First-principles data

Crystal  Symmetry  Case  Theory  Remark  Electron affinity [eV]
(0 0 1)-oriented monoclinic TlZnCl3 surface  #12  19.4 Å thick film  vdW-DF3-opt1  doubtful: the cell may not be fully relaxed  3.21